Calculated properties

Rb₂TlIrO₄ (I-4m2, #119)
functional: r2SCAN meta-GGA
⟨q_Bader⟩(Rb): 0.85 e
⟨q_Bader⟩(Tl): 0.79 e
⟨q_Bader⟩(Ir): 1.61 e
⟨q_Bader⟩(O): -1.03 e